{"compound": "a-BeZrO₃/GaN interface", "method": "r2SCAN with hybrid band edges", "remark": "a learned potential made the glass; this method failed a lab check: barrier for electrons", "conduction-edge offset (BeZrO₃ relative to GaN) [eV]": 1.714}
{"compound": "I-42d CuInS2(110) on I-42d ZnSiAs2(110)", "method": "r2SCAN+rVV10", "remark": "not checked against measurements", "Ev(CuInS₂) - Ev(ZnSiAs₂) [eV]": -0.08, "Ec(CuInS₂) - Ec(ZnSiAs₂) [eV]": -1.06}